| compound | system | method | remark | greatest depth of the He (below the host's highest atom, negative above it) [Å] | closest approach of the projectile to any W atom [Å] | greatest recoil energy of any of the slab's W atoms [eV] |
|---|---|---|---|---|---|---|
| bare W(100) | one impact of a neutral 8 eV He atom, incident along the normal, on a line that passes 1.29 Å from W at the top and 1.64 Å from W at the top, slab at 0 K | r2SCAN molecular dynamics | one trajectory, not a mean | -0.18 | 1.46 | 0.23 |